Simulation summary

optB88-vdW//r2SCAN+rVV10 gives the reaction [C2H3O2]* + Ru(EtCp)(NC4H4) → EtCp* + [C2H3O2]Ru(NC4H4) (Ru(EtCp)(NC4H4) = (ethylcyclopentadienyl)(pyrrolyl)ruthenium) at a full inhibitor layer of acetic acid (bound by AcOH + OH* → C2H3O2* + H2O; 3.4 per nm²), less one molecule per cell, on amorphous SiO2 with 4.1 OH per nm² (1.45 nm² cell) (remark: not checked against measurements; from a constrained structure, not a true saddle; one patch of a glass that a learned potential made; the slab has a lower form) an energy of the transition state with respect to the separated reactants of 1.98 eV and an activation energy from the adsorbed state of 3.29 eV.
ωB97M-V//r2SCAN+rVV10 gives the reaction [C4H9O3P]H* + HfCl4 → [C4H9O3P]HfCl3* + HCl at a full inhibitor layer of butylphosphonic acid (bound by BuPO3H2 + OH* → PC4H10O3* + H2O; 5.4 per nm²), less one molecule per cell, on a-Al2O3 with an OH site density of 7.2 sites/nm² (lateral cell area: 1.11 nm²) (remark: not checked against measurements; one patch of a glass that a learned potential made; the reference layer relaxed to a lower form; the slab has a lower form) an energy of the transition state with respect to the separated reactants of -0.18 eV and an activation energy from the adsorbed state of 0.79 eV.